Computed values

According to r2SCAN molecular dynamics, a lattice Sb atom given an initial recoil energy in antimony tritelluride (tetradymite, 6 Te neighbours, 140 atoms, 0 K, r2SCAN+rVV10 lattice, kick ~3° from a bond line, directed away from the bonded atom, 3° off the nearest bond, θ = 127° from c, impact parameter 0.2 Å at the Te atom 3.2 Å downstream, one simulation after a 22.6 eV kick) has a distance of the struck atom from its site (at 6.76 fs) of 0.40 Å, a distance of the struck atom from its site (at 10.56 fs) of 0.63 Å, a distance of the struck atom from its site (at 16.42 fs) of 0.96 Å, a distance of the struck atom from its site (at 22.98 fs) of 1.29 Å, a distance of the struck atom from its site (at 35.27 fs) of 1.58 Å and a distance of the struck atom from its site (at 51.51 fs) of 1.56 Å.
According to DFT-r2SCAN, heavily beryllium-doped germanium (Fd-3m, 3.12% of sites substituted, 1.4×10²¹ cm⁻³) (neutral dopants in a periodic supercell, undoped r2SCAN lattice parameters, without SOC, CBM taken at L) (remark: not checked against measurements) has a band velocity relative to the undoped band's (corrected for the array's band folding, at the Fermi surface) of 0.99, a spectral weight kept by the unfolded band (at the Fermi surface) of 88 %, a share of the band on Be (at the Fermi surface) of 2.7 % and a share of the band on the replaced atom before doping (at the Fermi surface) of 3.1 %.
At the HSE06 ΔSCF on r2SCAN geometries level, the barium-copper pair (Ba_Hf–Cu_i) in monoclinic hafnium dioxide (charge -1, atom: Ba with 7 O at 2.36 to 2.62 Å and 1 Cu at 3.00 Å, part of the defect) (remark: such values missed their lab check, which had only other elements) shows a core-level Ba 3d binding-energy shift (relative to Ba on Hf's site at charge -2) of 0.31 eV.
According to ωB97X-D3(BJ), the gas-phase reaction In(CH3O)(CH3)2 + CH3OH → In(CH3O)2(CH3) + CH4 has a reaction entropy at 298 K and 1 bar of -29.2 J/(mol K) and a zero-point contribution to the reaction enthalpy of -1.7 kJ/mol.
According to harmonic transition-state theory on optB88-vdW//rev-vdW-DF2, the reaction HI* → H* + I* on Ru(0001) precovered with 2.9 CH2CHCH2 per nm² (1.02 nm² cell) (remark: the same calculation in rev-vdW-DF2 missed its lab check on clean surfaces' barriers; any barrier to entering the layer is left out) has a log10 of the reaction probability per collision from the gas (300 °C, if the layer doesn't block it) of 0.0.
According to r2SCAN on r2SCAN+rVV10 geometries, one Xe atom in hydrogenated amorphous silicon, with 10% H (modelled as H12Si108) (at one cell's lowest site, centred 2.34 Å from the nearest atom of the undisturbed glass, closest contact Xe to H 2.60 Å) (remark: not checked against measurements; a learned potential made the glass) has a solution energy (from the free gas, negative if bound) of 0.80 eV.
At the dielectric-dependent range-separated hybrid r2SCAN level, Ga_Mo in free-standing monolayer 2H-MoTe2 (remark: such values missed their lab check) shows a transition level above valence band (-1/-2) of 1.65 eV, a transition level below conduction band (-1/-2) of 0.26 eV and a transition level relative to the vacuum level (-1/-2) of -3.75 eV.
According to rev-vdW-DF2, an ordered monolayer of the carboxylic acid C13H26O2 (R-COOH → RCOO* + H*, R = dodecyl, H* on a surface anion) on bare SnO2(110) in the rutile structure (remark: this kind of calculation missed its lab check; sensitive to the slab's thickness; at one density or more, not every molecule is bonded to the surface; at one density or more, protons moved, so the layer isn't quite the equation's product) has a packing density with the lowest energy per molecule (out of 2.33, 3.11 and 4.66) of 2.33 molecules/nm².
According to optB88-vdW//rev-vdW-DF2, the reaction Mo(acac)3* + O* → Mo(CH3C(O)CC(CH3)O)(acac)2* + OH* on Mo(110) precovered with 6.8 O per nm² (1.75 nm² cell, acac: acetylacetonate) (remark: the same calculation in rev-vdW-DF2 missed its lab check on clean surfaces' barriers; close to its periodic image, so may depend on the cell's size; the clean surface's cell may differ in width) has an energy of the transition state less that on the clean surface, both relative to the gas of 2.40 eV.
At the HSE06+rVV10 on r2SCAN+rVV10 geometries level, single Ca atom on suspended 1H-MoS2 monolayer with three S-column vacancies surrounding a single ring (adatom at its adsorption site, supercell with 75 sheet atoms) shows a highest filled level relative to the vacuum (on the atom's side) of -5.20 eV and a lowest empty level relative to the vacuum (on the atom's side) of -4.12 eV.
At the r2SCAN on HSE06 geometries level, Ge on Al's site next to a vacancy of Al in wurtzite AlN (space group P63mc) (charge -1, spin 1/2, about Cs symmetry, nucleus: N with 3 Al at 1.87 Å, with the most spin) shows a quadrupole coupling eQVzz/h of ¹⁴N of 4.75 MHz and a net spin on the atom (in its Voronoi cell) of 0.726 electrons.
According to DFT-r2SCAN, an O atom (bonded to 4 Zn; 3.72 Å from the defect) at an O vacancy (charge 0; the missing O was bonded to 1 Ga and 2 Zn; nearest metals Ga at 1.5 Å, Zn at 1.5 Å, Zn at 2.2 Å, Zn at 3.2 Å and Zn at 3.6 Å) in amorphous ternary oxide containing gallium and zinc in a mole ratio of 1 to 5 (remark: such values missed their lab check; a learned potential made the glass) has a quadrupole coupling C_Q of ¹⁷O of 1.63 MHz and a field-gradient asymmetry η of 0.55.
At the DFT-r2SCAN level, a barium-for-zirconium substitution in monoclinic zirconium oxide (total magnetic moment 0 μB for q = 0 and 1 μB for q = -1) (remark: one charge is never the lowest (negative U); such values missed their lab check) shows an effective phonon energy (charge 0, along the 0/-1 configuration coordinate) of 43 meV and an effective phonon energy (charge -1, along the 0/-1 configuration coordinate) of 28 meV.
At the LAK ΔSCF on r2SCAN geometries level, a Zn atom (with a share of the trapped electrons; neighbours O at 1.96, 2.01 and 2.04 Å; nearest metal Ga at 2.54 Å; 2.29 Å from the defect) at interstitial H (charge -1; as a hydroxyl; nearest metals Zn at 2.3 Å, Ga at 2.3 Å, Ga at 2.4 Å, Ga at 2.7 Å and Ga at 3.0 Å) in amorphous ternary oxide containing gallium and zinc in a mole ratio of 5 to 1 (remark: not checked against measurements; a learned potential made the glass; metals trap two of the electrons; includes a lasting rearrangement of the glass; without the cell's charged background, about 0.2 eV higher per unit of positive charge) shows a core-level Zn 2p binding-energy shift (relative to its element's mean in the defect-free film) of -0.43 eV.
At the r2SCAN+rVV10 level, Au/Ag(110) (single adatom) shows a distance to the nearest Ag atom (at its lowest site) of 2.69 Å, a height above the clean surface's outermost atom (at its lowest site) of 1.21 Å, a Bader charge (at its lowest site) of -0.35 e and a magnitude of its Hirshfeld spin moment (at its lowest site) of 0.00 μB.
At the r2SCAN ΔSCF on r2SCAN+rVV10 geometries level, a surface Co atom (bonded to 7 Si, and to C of the adsorbate; 0.5 Å below the adsorbate-free surface's top heavy atom) beside intact adsorbed Co2(CO)8 on bare CoSi2(111) slab whose topmost trilayer is Si–Co–Si (surface coverage 0.91 nm⁻²) (remark: its lab check passed, but had no case like this; at best metastable, as a reacted form is lower) shows a core-level Co 2p3/2 binding-energy shift (relative to the substrate's own line) of 0.31 eV, an initial-state part of the Co 2p3/2 shift (relative to the substrate's own line) of 0.35 eV and a final-state (screening) part of the Co 2p3/2 shift (relative to the substrate's own line) of -0.04 eV.
According to HSE06 on r2SCAN geometries, Zn-doped SiGe (F-43m, 6.25% of Si sites substituted, 1.5×10²¹ cm⁻³) (neutral dopants arranged periodically in an ordered alloy, fixed undoped r2SCAN cell, without spin-orbit interaction) (remark: not checked against measurements) has a Fermi level below the valence band edge (undoped host with as many holes in rigid bands) of 0.672 eV and a density of states at the Fermi level (undoped host with as many holes in rigid bands) of 7.6e+21 per eV per cm³.
According to DFT-HSE06, the germanium-vacancy pair (Ge_Al–V_Al) in zinc-blende aluminium arsenide (space group No. 216) (lowest-energy structure on the migration pathway) (remark: not checked against measurements) has a lowest principal value of the elastic dipole (positive if it expands the crystal) (charge -2, Fermi level at the valence band top) of -6.1 eV, a middle principal value of the elastic dipole (positive if it expands the crystal) (charge -2, Fermi level at the valence band top) of -5.8 eV and a highest principal value of the elastic dipole (positive if it expands the crystal) (charge -2, Fermi level at the valence band top) of -5.5 eV.
According to r2SCAN+rVV10, the reaction Hf-N + H2 → Hf-H + H-N of one molecule with one Hf-N bond in Hf2Si2O5N2 (amorphous) (once reacted, for a typical 2.22 Å bond whose attacked Hf has 3 O and 4 N neighbours and whose leaving N has 4 Hf neighbours at 94°, 112° and 113° to the bond) (remark: a learned potential made the glass; other bonds change too; the attacked bond doesn't fully break) has a Bader charge of the attacked Hf of 2.54 e, a Bader charge of the leaving N of -1.64 e, a Bader charge of the molecule's attacking H of -0.54 e and a Bader charge of the transferred H of 0.47 e.
According to RPBE//rev-vdW-DF2, Ir(hfac)(CO)2 adsorbed on Ir(211) precovered with 2.2 B per nm² (1.82 nm² cell, hfac: hexafluoroacetylacetonate) (remark: the same calculation in rev-vdW-DF2 missed its lab check on clean surfaces) has an adsorption energy (negative if bound) of -1.62 eV.
At the r2SCAN+rVV10 level, the etch step (*Si)SiF3 + Br2(g) → *SiBr + SiBrF3(g) (Br2 breaking the last Si-Si back bond; once the site has reacted with 2 F2) on Si(100)-(2×1), with one F on each dimer atom (1.18 nm² cell) (remark: its k-points omit Γ, so the gap may be too wide; may include the relief of strain in an etched pit) shows a calculated gap of the thin slab with its surface states (after the step, with any gaseous product gone) of 1.56 eV.
At the HSE06 ΔSCF level, a Si atom (bonded to 3 Si at 2.36 Å and 1 Ge at 2.44 Å; 3.8 Å from the defect's centre; 7.4 Å into the Si0.75Ge0.25 from the Si0.75Ge0.25/SiO2 interface at the channel's upper face) at a Si vacancy (charge -2; 7.3 Å into the Si0.75Ge0.25 from the Si0.75Ge0.25/SiO2 interface at the channel's upper face) in a stack of HfO2/SiO2 on Si0.75Ge0.25(001) pseudomorphically strained to Si (remark: atoms' shifts narrowly missed their lab check; one small model of the interface; the alloy is an ordered stand-in; an unsure alignment; the frozen core made Si's shifts 12% too large in test molecules) shows a core-level Si 2p binding-energy shift (relative to the mean line inside the Si0.75Ge0.25 without the defect) of -0.81 eV.
At the DFT-HSE06 level, interstitial Zn in α-TeO2 (space group P41212) (remark: a lower state may be missing; this method missed its lab check) shows a lowest stable charge of -2 e.
According to DFT-r2SCAN, an O atom (bonded to 1 In, 1 Ga and 2 Zn; 2.39 Å from the defect) at interstitial H (charge +1; as a hydroxyl; nearest metals Zn at 2.5 Å, In at 2.7 Å, Zn at 2.7 Å, In at 2.8 Å and Ga at 3.1 Å) in a-In–Ga–Zn–O with cation ratio In:Ga:Zn = 2:3:1 (remark: such values missed their lab check; a learned potential made the glass; includes a lasting rearrangement of the glass) has a quadrupole coupling C_Q of ¹⁷O of -3.05 MHz and a field-gradient asymmetry η of 0.76.